Calculated properties

gaseous CFBrI2⁻, doublet, anion of: bromofluorodiiodomethane
functional: ωB97X-D3(BJ)
largest Br-C-I angle: 112 degrees
smallest F-C-I angle: 106 degrees
largest F-C-I angle: 107 degrees
I-C-I angle: 115 degrees